{"compound": "CH3CH2I* → CH2CH2I* + H* on Co(0001)", "method": "harmonic transition-state theory on RPBE//rev-vdW-DF2", "remark": "the path may rise further; only an estimate, as no saddle converged; a reactant or product has no intact minimum; further bonds break past the saddle", "lg(k_fwd/s⁻¹) at 200 °C": 8.0, "lg(k_fwd/s⁻¹) at 300 °C": 8.8, "lg(k_fwd/s⁻¹) at 400 °C": 9.3, "reactive sticking coefficient at 300 °C (log10)": -6.5}